Computed values

Formula & Space group & Functional & Result \\
\hline
Au-Ag-Zn compound Au2AgZn & P4/mmm & PBEsol & density of electronic states g(E) within roughly 0.4 eV on either side of the Fermi level 0.279 states/eV per atom \\
Pd3Au3Cu3InSn2 & P-1 & PBEsol & density of electronic states g(E) within roughly 0.4 eV on either side of the Fermi level 0.405 states/eV per atom; polycrystalline shear modulus in the Voigt-Reuss-Hill approximation 30.32 GPa; Hill-averaged Young's modulus 85.28 GPa; maximum phonon frequency at Γ (simulation cell) 194.6 cm⁻¹; PdAuCuIn–PdAuCuSn mixing energy (Pmmm endmembers as reference) -0.515 meV atom⁻¹; Voigt-Reuss-Hill Poisson ratio ν_VRH 0.406 \\